Calculated properties

Q: What does r2SCAN+rVV10+SOC give for Si4C3Ge (space group P3m1, No. 156) (remark: doubtful: it includes the strain energy of another functional's geometry)?
A: The formation enthalpy is 0.03 eV per atom.

Q: What does MACE-MPA-0+D3(BJ) (machine-learned potential) give for KYSn2O6 (space group I-42m, No. 121)?
A: The formation enthalpy is -2.31 eV per atom.